With RPBE on r²SCAN geometries, we obtain for an extra V atom in amorphous Ta50Si20N30 (relaxed from the largest voids, mean over sites) (remark: the same calculation in r2SCAN missed its lab check; a learned potential made the glass; single hops understate the barrier to diffusion) a minimum single-hop barrier of 1.39 eV.

Calculations on an additional platinum atom in the amorphous W$_{64}$B$_{20}$N$_{16}$ matrix (seeded in the largest open-volume sites and relaxed, site-averaged) with PBEsol on r²SCAN geometries (remark: the same calculation in r2SCAN missed its lab check; a learned potential made the glass; other atoms move most in some hops; some hops end in hardly any well; single hops understate the barrier to diffusion) yield a minimum single-hop barrier of 2.26 eV and a solution energy at the easiest hop's saddle against bulk Pt of 2.51 eV.

Calculations on an additional indium atom in the amorphous W$_{50}$Si$_{20}$N$_{30}$ matrix (seeded in the largest open-volume sites and relaxed, site-averaged) with PBEsol on r²SCAN geometries (remark: the same calculation in r2SCAN missed its lab check; a learned potential made the glass; the glass settled further at some sites; other atoms move most in some hops; single hops understate the barrier to diffusion) yield a minimum single-hop barrier of 2.00 eV.

Calculations on an additional rhenium atom in the amorphous NbN matrix (seeded in the largest open-volume sites and relaxed, site-averaged) with RPBE on r²SCAN geometries (remark: the same calculation in r2SCAN missed its lab check; a learned potential made the glass; other atoms move most in some hops; the glass settled further at some sites; some hops end in hardly any well; single hops understate the barrier to diffusion) yield a minimum single-hop barrier of 1.77 eV and a solution energy at the easiest hop's saddle against bulk Re of 3.30 eV.

Calculations on an additional antimony atom in the amorphous Ta$_{50}$C$_{25}$N$_{25}$ matrix (seeded in the largest open-volume sites and relaxed, site-averaged) with PBEsol on r²SCAN geometries (remark: the same calculation in r2SCAN missed its lab check; a learned potential made the glass; other atoms move most in some hops; single hops understate the barrier to diffusion) yield a minimum single-hop barrier of 2.49 eV and a solution energy at the easiest hop's saddle against bulk Sb of 4.16 eV.

With r2SCAN, we obtain for an additional beryllium atom in the amorphous Ta$_{50}$C$_{25}$N$_{25}$ matrix (seeded in the largest open-volume sites and relaxed, site-averaged) (remark: this method missed its lab check; a learned potential made the glass; the glass settled further at some sites; single hops understate the barrier to diffusion) a minimum single-hop barrier of 1.30 eV.

With RPBE on r²SCAN geometries, we obtain for an additional copper atom in the amorphous TiN matrix (seeded in the largest open-volume sites and relaxed, site-averaged) (remark: the same calculation in r2SCAN missed its lab check; a learned potential made the glass; single hops understate the barrier to diffusion) a minimum single-hop barrier of 1.07 eV.

With PBEsol on r²SCAN geometries, we obtain for an additional zinc atom in the amorphous TiSi matrix (seeded in the largest open-volume sites and relaxed, site-averaged) (remark: the same calculation in r2SCAN missed its lab check; a learned potential made the glass; single hops understate the barrier to diffusion) a minimum single-hop barrier of 0.96 eV and a solution energy at the easiest hop's saddle against bulk Zn of 1.51 eV.